Simulation summary

With r2SCAN+rVV10, we obtain for TaCsSe3 [#36] a total magnetic moment per atom of 0.0 μB per atom. With PBE0, we obtain for LuBa3Sb2O9 [#71] a total magnetic moment per atom of 0.0 μB per atom.